With r2SCAN+SOC, we obtain for a wolframite InNbO₄(010) slab (17.4-Å-thick slab) an ionization potential (IP) of 7.27 eV. Calculations on Pb-site Ge (Ge_{Pb}) in a sheet of AtFPb (1/8 substitution) with PBEsol (remark: doubtful) yield an ionization potential (IP) of 5.72 eV. With HSE06, we obtain for a tetragonal GeIn₂Te(110) slab (No. 122) (4.5-Å-thick slab) an ionization potential (IP) of 5.30 eV. With r2SCAN+D3(BJ), we obtain for the (001) surface of Ca2GeS4 (Fddd) (7.5 Å film) an ionization potential (IP) of 6.51 eV.